First-principles data

Compound & Space group & Method & Shear modulus [GPa] & Young's modulus [GPa] \\
\hline
SrHgO$_2$ & R$\bar{3}$m & r2SCAN+rVV10 & 11 & 32 \\
Zr3Mo2Ge3 & P63/mcm & DFT-r2SCAN & 69 & 181 \\